{"compound": "silver interstitial in hydrogenated SiCN glass, 21 at.% hydrogen", "system": "charge 0, mean over cells' lowest sites", "method": "HSE06 on r2SCAN geometries", "remark": "not checked against measurements; the glass is a bond-switching model; charge or spin leaves the guest in some cells; the guest binds to a flaw of the glass in some cells; the glass settled further in some cells", "formation energy with μ_Ag set to the energy of an isolated Ag atom [eV]": -0.78}
{"compound": "a shorted capacitor of tetragonal (P4mm) PbTiO3 (001) between Co-ended CoAl(001) electrodes", "system": "16 cation planes thick, ending in TiO2 below and PbO above, CsCl-type CoAl strained to fit the film, abrupt single-domain model", "method": "r2SCAN+rVV10", "remark": "not checked against measurements; carriers spilled into the film in r2SCAN+rVV10, so barriers and fields reflect a pinned band edge, not the interface", "voltage on the top electrode that equalizes the depths of the two ferroelectric wells, to first order [V]": -0.26}
{"compound": "Ru(C₆H₆)(chd)* → Ru(cyclo[CCHCHCHCHCH])(chd)* + H* on Ru(10-15) with 5.9 NH/nm² preadsorbed", "system": "1.69 nm² cell, chd: 1,3-cyclohexadiene", "method": "r2SCAN+rVV10//rev-vdW-DF2", "remark": "the same calculation in rev-vdW-DF2 missed its lab check on clean surfaces' barriers; the layer rearranges into a higher form than its reference, and a lower one may exist; the search may have missed a lower arrangement of the layer", "forward activation barrier from the adsorbed reactant [eV]": 0.66, "transition-state energy referenced to the vapour-phase reactant [eV]": -1.77, "change in apparent activation energy relative to the clean surface, both measured from the gas phase [eV]": 2.67}
{"compound": "Pt", "space_group": "Fm-3m", "system": "free-standing 0.68 nm thick (111) film, 3 atomic layers, with 7.5 H atoms/nm² adsorbed in an ordered layer on the top face, 300 K, current along [1-21]", "method": "PBEsol + non-self-consistent spin-orbit coupling", "remark": "not checked against measurements", "ballistic conductance normalised to width [G₀/nm]": 12.2, "Sharvin conductance per unit area [×10¹⁵ S/m²]": 1.39, "(G_bal/A)/(G_bal/A)_bulk": 0.783, "bulk-normalized conductivity (CRTA, same τ as bulk)": 0.680, "ballistic conductance normalized to the clean-film value in the same crystallographic direction": 0.892}
{"compound": "Te-doped AlSb (F-43m, 2.7×10²⁰ cm⁻³, 1.56% of Sb sites substituted)", "system": "periodic array of neutral dopants, at the undoped r2SCAN+rVV10 lattice, no spin-orbit coupling", "method": "DFT-r2SCAN", "remark": "the same calculation in HSE06 missed its lab check", "calculated bandgap shift upon doping, measured between the host-like band edges [eV]": -0.009}
{"compound": "ordered Hf₀.₅Zr₀.₅O₂", "space_group": "Pc, #7", "system": "H–vacancy defect pair (Hᵢ–V(O)), on the O site with 2 Hf + 2 Zr neighbours at a mean 2.19 Å, net spin 1 μB at charge 0 and 0 μB at charge -1, in a metastable form at charge 0", "method": "HISS", "remark": "one charge is never the lowest (negative U); one vibration describes it poorly; such values missed their lab check", "electron–phonon coupling strength (Huang–Rhys factor) in charge state 0, from the geometry of charge state -1": 28, "energy of the effective phonon mode at charge 0, 1D configuration coordinate for the 0/-1 transition [meV]": 36, "electron–phonon coupling strength (Huang–Rhys factor) in charge state -1, from the geometry of charge state 0": 24, "energy of the effective phonon mode at charge -1, 1D configuration coordinate for the 0/-1 transition [meV]": 36}
{"compound": "amorphous In-Ga-Zn oxide (In:Ga:Zn = 3:1:1)", "system": "O atom (of those within 4 Å) whose 1s level changes most at an O vacancy (charge 0)", "method": "r2SCAN with a full core hole", "remark": "such values missed their lab check; a learned potential made the glass; some sites may ionize in a larger cell; some sites aren't minima in HSE06; some sites include a lasting rearrangement of the glass", "O K-edge XANES onset-energy shift relative to the defect-free host at the same atom, averaged over the 6 sites coordinated by 3 In [eV]": -0.47, "chemical shift of the O K-edge NEXAFS onset from the same atom's defect-free value, mean across the 4 sites with 3 In and 1 Ga in the first coordination shell [eV]": -0.29, "shift of the O K-edge absorption onset relative to the same atom without the defect, mean over the 3 sites bonded to 1 In, 1 Ga and 2 Zn [eV]": -0.39, "mean O K-edge XAS centroid shift over 31 sites, relative to the same atom in the defect-free structure [eV]": -0.07, "first-moment (centroid) shift ΔE of the O K-edge absorption versus the same atom in the defect-free host, lowest of 31 sites [eV]": -0.64, "shift of the intensity-weighted mean energy of the oxygen K-edge absorption from the same atom's defect-free value, maximum over 31 sites [eV]": 0.29}
{"compound": "Co", "space_group": "P63/mmc", "system": "step along [0001] on the (10-10) surface, unreconstructed, terrace ending in a close pair of planes, one layer high, from the vicinal (4-1-30) surface with terraces 8.6 Å wide, second lowest-energy edge termination in PBEsol, whose least coordinated atom is Co with 5 neighbours", "method": "LDA on rescaled PBEsol geometries", "remark": "the same calculation in r2SCAN+rVV10 missed its lab check", "step energy per repeat unit along the edge [meV]": 1174, "step energy per unit length [meV/Å]": 299.5}
{"compound": "Ge(111):H with one H on every top-layer Ge atom, plus 4.8 adsorbed H per nm²", "system": "1.25 nm² cell", "method": "RPBE//r2SCAN+rVV10", "remark": "a rebuilt layer, which a real surface needn't reach; r2SCAN+rVV10 missed its lab check on level shifts", "modification-induced vacuum level shift, measured against the potential deep inside the slab [eV]": 0.05}
{"compound": "theta-aluminium oxide", "system": "N substitutional on O (NO), charge +2, at a 3-fold site of O, C1 symmetry, local vibrational mode: the only one, mainly a stretch of O-N", "method": "DFT-r2SCAN", "remark": "its lab check passed, but had no case like this", "harmonic vibrational frequency [cm-1]": 1031, "harmonic vibrational frequency with the defect's ¹⁴N replaced by ¹⁵N [cm-1]": 1012, "¹⁸O-labelled mode wavenumber in the harmonic approximation (label replacing one ¹⁶O at 1.40 Å from the N of the defect) [cm-1]": 1007}
{"compound": "ZB gallium(III) arsenide", "system": "N–Ga defect pair (NAs–GaAs), charge -1, spin 1/2, about C1 symmetry, nucleus: Ga with 1 N at 2.07 Å, 1 Ga at 2.43 Å and 2 As at 2.56 to 2.59 Å, 2.43 Å from the atom with the most spin", "method": "DFT-HSE06", "remark": "the isotropic part lacks core polarization", "⁶⁹Ga isotropic hyperfine coupling [MHz]": 76.6, "axial hyperfine coupling constant b of ⁶⁹Ga (with A∥ = a + 2b) [MHz]": 11.1}
{"compound": "2H-molybdenum(IV) selenide", "system": "Ag interstitial (Agᵢ)", "method": "DFT-HSE06", "remark": "a lower state may be missing; a less sure level; may be too deep; less sure for a partly filled d or f shell; this method missed its lab check", "(+/0) charge transition level above the VBM [eV]": 1.22, "(+/0) charge transition level below the CBM [eV]": 0.19}